Nb₈Si₁₁As₅ [#38]
functional: r2SCAN
shear modulus: 104 GPa
Young's modulus: 258 GPa

AcSnGe [#63]
functional: r2SCAN
shear modulus: 31 GPa
Young's modulus: 79 GPa

CsThIr4Ge4 [P4mm]
functional: r2SCAN
shear modulus: 22 GPa
Young's modulus: 58 GPa

Ta₁₄O₁₇ [#139]
functional: r2SCAN
shear modulus: 80 GPa
Young's modulus: 208 GPa

WRe [#38]
functional: r2SCAN
shear modulus: 140 GPa
Young's modulus: 371 GPa

Mg₂HfSn₂Se₈ [#4]
functional: r2SCAN+rVV10
shear modulus: 21 GPa
Young's modulus: 55 GPa

HfZnSi [I4/mmm]
functional: LDA
shear modulus: 75 GPa
Young's modulus: 192 GPa

Li₂MgF₄ [#91]
functional: r2SCAN
shear modulus: 35 GPa
Young's modulus: 88 GPa

MgAl₂SiP₄ [#31]
functional: r2SCAN
shear modulus: 43 GPa
Young's modulus: 111 GPa

CoAlSi [#216]
functional: r2SCAN
shear modulus: 61 GPa
Young's modulus: 163 GPa

MnCoGe [Pnma]
functional: r2SCAN
shear modulus: 65 GPa
Young's modulus: 170 GPa

KIn₃Ta₃WO₁₂ [#166]
functional: r2SCAN
shear modulus: 92 GPa
Young's modulus: 227 GPa

CaCo₂P₂ [#139]
functional: r2SCAN
shear modulus: 87 GPa
Young's modulus: 202 GPa

PaCo₂Zn [#225]
functional: r2SCAN
shear modulus: 45 GPa
Young's modulus: 123 GPa

VCu [#129]
functional: r2SCAN
shear modulus: 70 GPa
Young's modulus: 185 GPa

ZrIr [#51]
functional: r2SCAN
shear modulus: 52 GPa
Young's modulus: 144 GPa